With r2SCAN meta-GGA, we obtain for an O atom (bonded to 3 In and 1 Ga; to 2 In and 1 Ga without the defect; 2.80 Å from the defect) at an O vacancy (charge 0; the missing O was bonded to 4 In; nearest metals In at 2.0 Å, In at 2.1 Å, In at 2.2 Å, In at 2.6 Å and Ga at 3.5 Å) in amorphous InGaZnO_x (In/Ga/Zn molar ratio 3/1/2) (remark: not checked against measurements; a learned potential made the glass; includes a lasting rearrangement of the glass; with the core hole its sign may differ) an initial-state oxygen 1s core-electron binding energy minus its mean value in the film without defects of 0.10 eV and an initial-state ΔBE(O 1s) vs. the same atom without the defect of 0.05 eV. With r2SCAN+rVV10, we obtain for the etch step (*Ge)2(*GeH)Ge(OH) + HCl(g) → (*Ge)2GeCl(OH) + *GeH2 (HCl breaking the Ge-Ge dimer bond) on OH/H-terminated Ge(100)-(2×1) (one of each per dimer, all OH on one side of the row) (at the Ge initially bonded to O at 1.80 Å and to Ge at 2.44, 2.45 and 2.51 Å, breaking its 2.51 Å bond, 1.28 nm² cell) a transition-state ZPVE relative to that of the separated reactants of -0.02 eV and a zero-point energy difference, product minus isolated reactants of 0.05 eV. With r2SCAN+rVV10 on rev-vdW-DF2 geometries, we obtain for an ordered monolayer of the aminosilane C15H36N2Si (O-H* + R-SiMe2(NMe2) → O-SiMe2R* + HNMe2, R = 11-aminoundecyl) on α-SiO2(0001) (quartz) bearing 9.7 geminal Si-OH groups per nm² (molecular coverage 1.95 nm⁻², 2 per periodic cell) (remark: this kind of calculation missed its lab check; such changes were mostly too negative) a Φ_coated − Φ_uncoated (step in E_vac at zero band bending) of -0.86 eV. Calculations on an antiparallel bilayer of GaSe-type InTe in AbbA CbbC stacking (sites lettered from the bottom, anions in capitals) with r2SCAN+rVV10 (remark: not checked against measurements) yield a valence band edge Ev relative to the upper vacuum level (at fractional position 0.12 along the line from Γ to K) of -5.294 eV, a contribution of layer 1 from the bottom to the valence band maximum of 50 %, a contribution of layer 2 from the bottom to the valence band maximum of 50 %, a CBM energy at the M point referenced to the top-surface vacuum level of -3.892 eV, a projected weight of the lowest-energy conduction band state on layer 1 from the bottom of 50 % and a projected weight of the lowest-energy conduction band state on layer 2 from the bottom of 50 %. With HSE06 hybrid DFT, we obtain for a Si dangling bond (backed by two C and one O) near the interface of SiO2 on 3C-SiC(001) (0.7 Å into the 3C-SiC from interface 1) (remark: one site in one model; one charge is only metastable; this method failed its lab check) a transition level above valence band of 3C-SiC (0/-1) of 2.89 eV. Calculations on Mo_Ga-doped α-Ga2O3 (R-3c) at 3.12% Ga-site occupancy (1.3×10^21 cm^-3) (periodically doped with neutral impurities, r2SCAN cell parameters from before doping, excluding SOC) with HSE06 on r2SCAN geometries (remark: not checked against measurements) yield a Mo contribution to the conduction band minimum of 0.5 % and a CBM spin splitting (minority − majority) of 0.022 eV. Calculations on Ru(acac)2 adsorbed on Al-terminated RuAl(100) precovered with 7.4 Al per nm² (1.61 nm² cell, acac: acetylacetonate) with RPBE//rev-vdW-DF2 (remark: the same calculation in rev-vdW-DF2 missed its lab check on clean surfaces; it binds differently on the clean surface) yield a weakening of adsorption relative to the clean surface (positive if weaker) of 0.98 eV. Calculations on cobalt on the lanthanum site in hexagonal lanthanum sesquioxide [P-3m1, No. 164] (charge -1, spin 3/2, about C3v symmetry, nucleus: O with 1 Co at 2.00 Å and 3 La at 2.43 to 2.49 Å, 2.0 Å from the atom with the most spin, mean of 3 alike) with r2SCAN on HSE06 geometries (remark: in a test radical the isotropic part was over 25% off the all-electron value) yield an isotropic ¹⁷O HFCC of -10.5 MHz and an anisotropic ¹⁷O hyperfine coupling constant b (A∥ = a + 2b) of 2.23 MHz. Calculations on an In atom (bonded to 4 O and 1 H; to 5 O without the defect; 2.37 Å from the defect) at an O vacancy with one H 2.1 Å away (charge -1; as H on metal; the missing O was bonded to 3 In; the metals nearest to the vacant site are In at 1.7 Å, In at 1.8 Å, In at 2.2 Å, In at 3.6 Å and In at 3.9 Å) in amorphous In-Zn oxide (In:Zn = 5:1) with LAK on r2SCAN geometries (remark: such values missed their lab check, which had only other elements; a learned potential made the glass; the structure isn't a minimum in HSE06; metals trap two of the electrons, and in HSE06 such forms are almost never as stable as charge +1) yield an indium-115 quadrupolar coupling C_Q of -342 MHz. With r2SCAN on HSE06 geometries, we obtain for the titanium–carbon complex (Ti_Hf–C_O) in monoclinic hafnium(IV) oxide (charge -1, spin 1/2, on the O site with 4 Hf at a mean 2.20 Å, about C1 symmetry, nucleus: O with 3 Hf at 2.04 to 2.15 Å, 2.93 Å from the atom with the most spin) (remark: this charge is never the stable one; in a test radical the isotropic part was over 25% off the all-electron value) an isotropic ¹⁷O HFCC of -9.79 MHz and an anisotropic ¹⁷O hyperfine coupling constant b (A∥ = a + 2b) of -4.27 MHz. With DFT-LDA, we obtain for rock salt AlN with Be on 8.33% of the cation sites and Ti on 8.33% of the cation sites (stress-free, one quasi-random Al40Be4Ti4N48 cell) (remark: not checked against measurements) a lattice parameter a of 4.018 angstrom. Calculations on one H2O molecule on free-standing monolayer h-BN with a triangular 16-atom hole (ten B and six N) whose 12 rim atoms are replaced by O (the relaxed defect's faces differ, one named the top side) with rev-vdW-DF2 on r2SCAN+rVV10 geometries (remark: r2SCAN+rVV10 missed its lab check on the few such cases measured) yield an energy of the upper-side physisorbed state relative to the separated gas and sheet, negative if bound of -0.320 eV and an energy at the in-pore minimum relative to the free gas of -0.31 eV. With HSE06 hybrid DFT, we obtain for iridium on the silicon site in β-trisilicon tetranitride (charge -1, spin 1, about Cs symmetry, nucleus: Si with 4 N at 1.66 to 1.75 Å, 3.06 Å from the atom with the most spin, mean of 2 alike) (remark: the ground state is unsure; the isotropic part lacks core polarization) a ²⁹Si isotropic hf coupling (Axx + Ayy + Azz)/3 of -11.5 MHz and a ²⁹Si anisotropic HFCC A_aniso (A∥ = A_iso + 2A_aniso) of -0.74 MHz. Calculations on an N atom (bonded to 2 Si at 1.73 to 1.79 Å and 1 Sb at 2.07 Å; bonded to the added Sb; 5.0 Å into the amorphous Si3N4 from the other interface) at a Si dangling bond (backed by three N) with Sb in place of the Si (charge +1; spin moment 1 μB; 6.7 Å into the amorphous Si3N4 from the interface) in a stack of SiO2-on-Si3N4 structure with HSE06 hybrid DFT (remark: one small model of the interface) yield an IAO atomic charge of nitrogen in the electronic ground state of -1.09 e. With r2SCAN ΔSCF, we obtain for a Ga atom (neighbours O at 1.81, 1.82 and 1.83 Å; H at 1.74 Å; nearest metal Ga at 2.90 Å; 1.74 Å from the defect) at an O vacancy holding one H (charge +1; as H on metal; the missing O was bonded to 1 In and 2 Ga; nearest metals Ga at 1.9 Å, Ga at 1.9 Å, In at 2.4 Å, In at 3.4 Å and Ga at 3.5 Å) in non-crystalline In-Ga oxide of metal composition In:Ga = 1:1 (remark: not checked against measurements; a learned potential made the glass; without the cell's charged background, about 0.2 eV higher per unit of positive charge) a Ga 2p core-level binding energy shift relative to the Ga average in the defect-free film of 0.43 eV. With ωB97M-V//ωB97X-D3(BJ), we obtain for the ligand-exchange pathway from RhCl3 + GeH4 to RhHCl2 + GeH3Cl in the gas phase (remark: not checked against measurements; a ground state's spin is unsure; a lower saddle may exist) a singlet TS enthalpy at 298 K with respect to the isolated reactants (step 1 of 2) of -35.7 kJ/mol. Calculations on gold on the gallium site in wurtzite gallium mononitride [P6_3mc, No. 186] (charge 0, spin 1, about Cs symmetry, nucleus: Ga with 4 N at 1.93 to 1.96 Å, 3.12 Å from the atom with the most spin, mean of 2 alike) with HSE06 hybrid DFT (remark: the ground state is unsure; rough, as it's sensitive to the k-mesh; the isotropic part lacks core polarization) yield a Fermi contact term for ⁶⁹Ga of -8.25 MHz and an anisotropic part (A∥ − a_iso)/2 of the ⁶⁹Ga hyperfine interaction of 1.19 MHz. With optB88-vdW//rev-vdW-DF2, we obtain for CH2CH2OH adsorbed on (0001)-oriented ruthenium after prior adsorption of 1.9 C₅H₅ groups per nm² (A = 1.59 nm²) (remark: the same calculation in rev-vdW-DF2 missed its lab check on clean surfaces; the clean surface's cell may differ in width) a weakening of adsorption relative to the clean surface (positive if weaker) of 0.14 eV. With HSE06 hybrid DFT, we obtain for antimony on the yttrium site in C-type yttrium sesquioxide (charge -3, spin 1/2, on the Y site with 6 O at a mean 2.28 Å, about C2 symmetry, nucleus: Y with 6 O at 2.18 to 2.37 Å, 3.29 Å from the atom with the most spin, mean of 2 alike) (remark: this charge is never the stable one) a local spin population from Voronoi analysis of 0.032 electrons, an atomic s spin population ρs (PAW sphere) of 0.001 electrons, a local p-channel spin population (PAW-sphere projection) of 0.004 electrons, a d-projected spin magnetization within the atom's PAW sphere of 0.014 electrons and a f-projected spin magnetization within the atom's PAW sphere of 0.001 electrons. Calculations on an O atom (bonded to 1 Al at 1.82 Å and 2 Zr at 2.09 to 2.11 Å; 2.4 Å from the defect's centre; at the interface) at an O vacancy (charge +1; spin moment 1 μB; 1.8 Å into the amorphous ZrO2 from the interface) in a stack of non-crystalline ZrO2 layer over a non-crystalline Al2O3 underlayer with r2SCAN ΔSCF on HSE06 geometries (remark: atoms' shifts narrowly missed their lab check; one small model of the interface; the mean of any spin-split line) yield a defect-induced shift in the O 1s binding energy of the same atom of 0.57 eV. With HSE06 hybrid DFT, we obtain for Fe on Al's site in rhombohedral LaAlO3 [R-3c] (remark: this charge state isn't settled) a Fe–O nearest-neighbour bond length for charge 0 of 1.97 angstrom, a Δr(Fe) from the lattice site, q = 0 of 0.00 angstrom, a Fe–O nearest-neighbour bond length for charge -1 of 2.02 angstrom and a Δr(Fe) from the lattice site, q = -1 of 0.00 angstrom. Calculations on the reaction [Au(C3H4N2)(H2O)]⁺(aq) ⇌ [Au(C3H4N2)(OH)](aq) + H⁺(aq) (ligand, in any protonation state: imidazole) with PBE0-D3(BJ)/SMD//B3LYP-D4 with 12 explicit outer waters (remark: the same calculation in ωB97M-V/SMD missed its lab check; the method's mean absolute error on like measurements is 2.2 log units) yield a pKa value at 25 °C of 4.0. With CCSD(T)//ωB97X-D3(BJ), we obtain for the gas-phase dissociative electron attachment e⁻ + La(NH2)(NMe2)2 → La(NMe2)2⁻ + NH2 (remark: not checked against measurements) a minimum energy thermochemically required for the reaction at 0 K of 3.17 eV. With r2SCAN meta-GGA, we obtain for C on O's site next to a vacancy of O in alpha-Al2O3 [R-3c] (net spin 0 μB at charge +2 and 1 μB at charge +1, in a metastable form at charge +1) (remark: it has rearranged away from the named sites; a lower electronic state was found; the carrier changes its orbital on the way; such barriers missed their lab check, and real ones can be far lower) an Eb (Marcus), electron capture, q = +2 of 0.53 eV, a classical h⁺ capture barrier (CCD curve crossing, q_initial = +1) of 0.04 eV and a Marcus barrier for hole capture in charge state +1 of 0.00 eV.